{"formula": "H-terminated Si(001)-(2×1) with nonrebonded SB steps", "case": "reaction SnCl4(g) + H* → SnCl3* + HCl(g) (exchange with a surface group; the two bonds swap partners) at a surface Si atom at a step's edge, slab model with a 4.73 nm² lateral cell", "xc": "transition-state theory on rev-vdW-DF2//r2SCAN+rVV10", "remark": "not checked against measurements", "log10(k/s⁻¹) from the adsorbed state at 800 °C": 6.4, "log10(k/s⁻¹) from the adsorbed state at 1000 °C": 7.5}
{"formula": "clean Si0.5Ge0.5(001)-(2×1) surface, pseudomorphically strained to Si (−2.0% strain)", "case": "reaction AsH3(g) → AsH2* + H* (dissociative adsorption) at the two atoms of one dimer (bare Si and bare Si), slab model with a 2.36 nm² lateral cell", "xc": "transition-state theory on r2SCAN+rVV10", "remark": "this method missed its lab check on barriers; one random arrangement of the alloy", "log10(k/s⁻¹) from the adsorbed state at 800 °C": 9.3, "log10(k/s⁻¹) from the adsorbed state at 1000 °C": 9.9}
{"formula": "α-cristobalite SiO2(101) with 4.9 single silanols per nm²", "case": "reaction O-MoCl4* + AlHMe2 → O-MoHCl3* + AlMe2Cl (ligand swap with a co-reactant; following O-H* + MoCl5 → O-MoCl4* + HCl; the grafted Mo is bonded to one O of the surface), 1.63 nm² cell", "xc": "transition-state theory on HSE06-D3(BJ)//r2SCAN+rVV10", "remark": "not checked against measurements; a lower path may exist; the products lie above the transition state", "log10(k/s⁻¹) from the adsorbed state at 100 °C": 11.7, "log10(k/s⁻¹) from the adsorbed state at 200 °C": 11.8, "log10(k/s⁻¹) from the adsorbed state at 300 °C": 11.9, "log10(k/s⁻¹) from the adsorbed state at 400 °C": 12.0}
{"formula": "amorphous Si3N4 with 4.3 NH2 and 4.3 NH per nm²", "case": "etch step (*N)3Si(NH2) + HF(g) + HF(g) → (*N)2SiF(NH2) + *NH + HF(g) (HF breaking the Si-N back bond, with a second HF as the proton's relay), at a site where one Si atom starts bonded to N at 1.73, N at 1.73, N at 1.79, N at 1.79 Å, 1.16 nm² cell", "xc": "transition-state theory on rev-vdW-DF2//r2SCAN+rVV10", "remark": "r2SCAN+rVV10 missed its lab check on barriers; a higher saddle may lie on the way; its edge-sharing tetrahedra may be unusually reactive; one patch of a glass that a learned potential made; one site of one small amorphous model; the saddle may be that of another motion; the surface is metastable, as it has a lower form", "log10(k/s⁻¹) from the adsorbed state at 25 °C": 0.8, "log10(k/s⁻¹) from the adsorbed state at 250 °C": 5.8, "log10(k/s⁻¹) from the adsorbed state at 600 °C": 8.5}
{"formula": "H-covered GaN(0001)", "case": "reaction H* + H* → H2(g) (recombinative desorption) at two neighbouring top atoms (Sc-H and Ga-H), H on three top atoms in four, 1.05 nm² cell", "xc": "transition-state theory on r2SCAN+rVV10", "remark": "this method missed its lab check on barriers", "log10 of the rate constant in s⁻¹ at 700 °C": 7.7, "log10 of the rate constant in s⁻¹ at 900 °C": 8.6, "log10 of the rate constant in s⁻¹ at 1100 °C": 9.2}